HISS+SOC gives trigonal Y3GeTe2 (space group P-3m1, #164) a near-Fermi-level density of states (DOS, window half-width ≈ 0.2 eV) of 0.290 states/eV per atom.
HSE06+D3 gives β-copper iodide (space group P-3m1, #164) a lowest q = 0 optical phonon frequency ν_opt (minus sign if imaginary) of 25.75 cm⁻¹.
DFT (PBEsol) predicts that orthorhombic PdPt2Ge (space group Fmmm, #69) (remark: doubtful: the average over energy may be far from the value at the Fermi level itself, and can even change the other way) has a near-Fermi-level density of states (DOS, window half-width ≈ 0.2 eV) of 0.216 states/eV per atom.
HSE06 hybrid DFT gives Cu2CdSiO4 (space group C2/m) an E_f of -1.39 eV per atom.